## interstitial H near the interface of monoclinic ZrO2(001) on amorphous SiO2, 6.3 Å into the amorphous SiO2 from interface 1, bonded to 1 O at charge +1, bonded to 1 Si at charge -1
HSE06 results
remark: one site in one model; a metastable level; its depth differs with its charge; this method missed its lab check
Et − EV (0/-1, m-ZrO2): 3.33 eV
(0/-1) CTL below the CBM of m-ZrO2: 1.88 eV
E(0/-1) − EV, with EV of amorphous SiO2: 3.89 eV
trap depth below the conduction band of amorphous SiO2, 0/-1 transition: 3.59 eV